Q: What does harmonic transition-state theory on RPBE//rev-vdW-DF2 give for the reaction Ir(MeCp)(chd)* → Ir(cyclo[C(CH2)CHCHCHCH])(chd)* + H* on Ir(111) (chd: 1,3-cyclohexadiene) (remark: an adsorbate's ring lies on the surface, and has nearly left its metal)?
A: The common logarithm of the rate constant of the back reaction in s⁻¹ per site, at 300 °C and unit coverages is -5.4.